Q: What does harmonic transition-state theory on r²SCAN+rVV10//rev-vdW-DF2 give for the surface reaction Al(CH₃)₃Cl(ads) + CoCl(ads) → Al(CH₃)₂Cl(ads) + Co(CH₃)Cl(ads) on Co(0001) (remark: the same calculation in rev-vdW-DF2 missed its lab check on barriers; a bond is so stretched that an adsorbate may be little more than its pieces; the barrier may be far too high, as the path may not begin at the reactant's lowest pose; only an estimate, as no saddle converged; a reactant or product has no intact minimum)?
A: The log10 k_fwd (s⁻¹ per site, unit coverages) at 200 °C is 5.9, the log10 k_fwd (s⁻¹ per site, unit coverages) at 300 °C is 7.2 and the log10 k_fwd (s⁻¹ per site, unit coverages) at 400 °C is 8.0.

Task: estimate the LAK with a full core hole on r²SCAN geometries result for an O atom (of a hydroxyl; neighbours Ga at 2.01 Å (which has 5 O), Ga at 2.12 Å (6 O), In at 2.26 Å (5 O); H at 0.989 Å; 0.99 Å from the defect) at interstitial H (charge +1; as a hydroxyl; nearest metals Ga at 2.4 Å, Ga at 2.5 Å, Ga at 2.6 Å, Ga at 2.6 Å and In at 2.7 Å) in amorphous 1:4:1 indium-gallium-zinc oxide (remark: such values missed their lab check; a learned potential made the glass).
Answer: chemical shift of the O K absorption edge onset vs. the same atom with the defect absent 2.11 eV and O K-edge XANES centroid shift (same atom, with defect minus without) 1.19 eV

Task: estimate the transition-state theory on RPBE with r²SCAN+rVV10's prefactor result for a single Ti atom adsorbed on Ta(110) at a biaxial strain of −3% (remark: not checked against measurements; functionals disagree on its spin).
Answer: single-path hopping rate in the most favorable direction at 25 °C 1.9e+09 s⁻¹, single-path hopping rate in the most favorable direction at 100 °C 7.7e+09 s⁻¹, single-path hopping rate in the most favorable direction at 250 °C 3.7e+10 s⁻¹ and single-path hopping rate in the most favorable direction at 400 °C 8.8e+10 s⁻¹

Task: estimate the HISS result for interstitial H near the interface of HfSiO4 on Si(001) (7.6 Å into the amorphous HfSiO4 from interface 2, the lower (001) face of Si against HfSiO4, bonded to 1 O at charge +1, bonded to 1 Si at charge -1) (remark: one site in one model; the same calculation in HSE06 missed its lab check).
Answer: thermodynamic transition level ε(+1/-1) relative to the Si valence band maximum 0.62 eV